DFT results

| compound | case | theory | remark | result |
|---|---|---|---|---|
| uncoated ZrN(100) substrate | ordered monolayer of the amine C12H27N (R-NH2 → RNH2*, R = dodecyl), surface density 3.18 molecules per nm², 1 in each cell | rev-vdW-DF2 | not checked against measurements | reaction energy per molecule relative to the uncoated surface and gas-phase molecules (negative = favorable) -1.93 eV; areal reaction energy ΔE/A (uncoated surface and gas as reference, ΔE < 0 favorable) -6.1 eV/nm²; work function of the bare surface 2.73 eV |
| bare (111)-oriented aluminum surface | ordered monolayer of the sulfonic acid C18H38O3S (R-SO3H → RSO3* + ½ H2, R = octadecyl), surface density 3.63 molecules per nm², 1 in each cell | rev-vdW-DF2 | not checked against measurements; a thicker slab binds a little more weakly | reaction energy per molecule relative to the uncoated surface and gas-phase molecules (negative = favorable) -3.62 eV; areal reaction energy ΔE/A (uncoated surface and gas as reference, ΔE < 0 favorable) -13.1 eV/nm² |